1. NaNdS2 in R-3m, No. 166, (0001) biaxial strain, ε = -0.5%: DFT (PBE) lowest zone-center optical phonon frequency (negative if imaginary) 109.9 1/cm
2. TaSbO in P21/c, No. 14: DFT (PBEsol) volume 17 A^3/atom
3. Ga2NP in P3m1, No. 156, P3m1-ordered, unlike-pair fraction 38%: DFT (PBEsol) (remark: doubtful: it includes the strain energy of another functional's geometry) energy measured from that of the P3m1 ordering with an unlike-pair fraction of 25% 9.861 meV per atom
4. In3As2Sb in P1, No. 1, (010) biaxial strain, ε = +2.25%: HSEsol calculated band-gap energy 0.0 eV
5. Cd2BiTaO6 in R-3, No. 148: HSE06@PBE calculated band-gap energy 3.1 eV
6. ScGa2AlN4 in P-42m, No. 111, (001) biaxial strain, ε = -0.5%: DFT (PBEsol) conduction-band effective mass 0.27 m_e
7. CsK2NiF5 in P4/mbm, No. 127: DFT (r2SCAN) total magnetic moment per atom 0.2 μB/atom
8. Ti3IrSi4 in Pm, No. 6, -3% axial strain in the [001] direction: DFT (LDA) volume 14 A^3/atom